Q: What does MS2 give for diamond cubic elemental silicon?
A: The calculated maximum gap around the Fermi energy is 1.067 eV and the calculated occupied-unoccupied gap is 1.067 eV.
In the lab, Si (Fd-3m) shows a band gap of 1.12 eV (adamantine, 300 K).

Task: estimate the PBE result for monoclinic CuAl2 (C2/m).
Answer: length of lattice vector a 14.17 Å, b-axis length 2.785 Å, lattice parameter c 4.652 Å, calculated density 4.439 g cm⁻³, average distance from each atom to its closest neighbor 2.644 Å and conventional-cell β 106.8 deg
In the lab, CuAl2 (θ, tetragonal, I4/mcm) shows a density of 4.34 g/cm³.

Q: What does PBE+D3(BJ) give for a sheet of InGaSe2 (Cm) (1 layer)?
A: The conduction band minimum below the vacuum level is 4.14 eV.

Task: estimate the LDA result for a (010) slab of orthorhombic NiFeB2 (Amm2) (t_film = 5.6 Å).
Answer: E_vac − EF 5.10 eV

Q: What does LDA give for a (010) slab of monoclinic RbKCs2S6 (Cm) (t_film = 15.3 Å)?
A: The ionization potential (IP) is 4.65 eV.

Q: What does PBEsol give for the (001) surface of TiGeSi (C2/c) (8.7 Å film)?
A: The E_vac − EF is 3.91 eV.

Task: estimate the PBE result for a (100) slab of monoclinic AlScN2 (C2/m) (t_film = 19.7 Å).
Answer: ionization potential (IP) 4.06 eV

Task: estimate the r2SCAN+D3(BJ) result for W2S3Se (R3m).
Answer: length of lattice vector a 3.202 Å and lattice parameter c 37.66 Å